According to r²SCAN+rVV10, amorphous GeSe (atomic ratio Ge:Se = 43:57) (remark: a learned potential made the glass) has a density of 4.590 g/cm³, a Young's modulus of 24.7 GPa, a mean coordination of 2.84, a mean bond length of 2.448 Å and a formation energy of -0.162 eV/atom.

According to r²SCAN+rVV10, amorphous Si₂₂.₇B₁₂.₈O₆₄.₅ (remark: a learned potential made the glass) has a density of 2.083 g/cm³, a Young's modulus of 44.2 GPa, a mean coordination of the cations of 3.63, a mean bond length of 1.545 Å and a formation energy of -2.82 eV/atom.

At the a learned potential level, amorphous Mg50Si50 oxynitride with 16% N shows a density of 2.740 g/cm³, a number density of 82.16 atoms/nm³ and a mean coordination of the cations of 4.401.

According to r²SCAN+rVV10, amorphous GeSiTeSe (atomic ratio Ge:Si:Te:Se = 11:6:39:44) (remark: a learned potential made the glass) has a density of 4.686 g/cm³, a Young's modulus of 15.0 GPa, a mean coordination of 2.38, a mean bond length of 2.507 Å and a formation energy of -0.0805 eV/atom.

At the r²SCAN+rVV10 level, amorphous Si63La37 oxynitride with 60% N (remark: a learned potential made the glass) shows a density of 4.546 g/cm³, a Young's modulus of 123 GPa, a mean coordination of the cations of 5.09, a mean bond length of 2.152 Å and a formation energy of -2.15 eV/atom.

At the r²SCAN+rVV10 level, amorphous Si₄₁.₃O₁₁.₂N₄₇.₆ (remark: a learned potential made the glass) shows a density of 2.997 g/cm³, a Young's modulus of 238 GPa, a mean coordination of the cations of 4.02, a mean bond length of 1.725 Å and a formation energy of -1.38 eV/atom.

At the r²SCAN+rVV10 level, amorphous Sb₄TeS₅ (remark: a learned potential made the glass) shows a density of 4.431 g/cm³, a Young's modulus of 21.0 GPa, a mean coordination of 2.48, a mean bond length of 2.560 Å and a formation energy of -0.180 eV/atom.

According to r2SCAN meta-GGA, amorphous FeBC (atomic ratio Fe:B:C = 59:32:9) (remark: a learned potential made the glass) has a density of 6.898 g/cm³, a mean coordination of 11.3, a mean bond length of 2.333 Å and a formation energy of 0.0625 eV/atom.